[PBE] BiLi2NbO6 (R3): electron effective mass m* = 0.80 mₑ
[LDA] C14 Mn2Zr, ferromagnetic (11-20) sheets with alternating magnetization: calculated band gap = 0.00 eV
[HSE06] Ge4PbSi2Sn (I-4), (001)-plane biaxial strain: +1%: calculated band gap = 0.35 eV
[r²SCAN] C2HfSi (P63mc), (10-10)-plane biaxial strain: +0.5% (remark: without LO-TO splitting): top zone-centre optical mode = 850 1/cm
[PBEsol] GaAl4P4As (R3m), at 8 GPa (remark: without LO-TO splitting): top zone-centre optical mode = 507 1/cm
[PBEsol+U] LaNaO6Zr2 (Cmmm): electron effective mass m* = 0.67 mₑ
[EAM (force field)] AgNiAl2 (R3m) (remark: doubtful: it relaxed to a cell whose proportions differ from the given one's by over 8%): mean atomic volume = 15.5 Å³/atom
[SCAN] HfN3NbTi (P3m1): density of electronic states g(E) within roughly 0.2 eV on either side of the Fermi level = 0.362 states/eV per atom
[PBEsol] LiNa5S6 (Amm2): mean atomic volume = 21.1 Å³/atom
[PBEsol] tetragonal HfO2: ΔHf = -3.64 eV per atom [measured: HfO2 (phase not stated): formation enthalpy = -273.6 kcal/mol, or -3.955 eV/atom (298.15 K, combustion calorimetry)]
[GFN1-xTB (tight binding)] ordered W0.5Mo0.5S2 (Pm), (001)-plane biaxial strain: +1.5%: directionally averaged hole effective mass (harmonic mean) = 0.732 mₑ, E_strained − E_unstrained = 5.036 meV per atom, average in-plane stress (σxx + σyy)/2 (tensile > 0) = 3.049 GPa
[HSE06] T2-MgAl2C2 (P-3m1): calculated smallest direct gap = 3.949 eV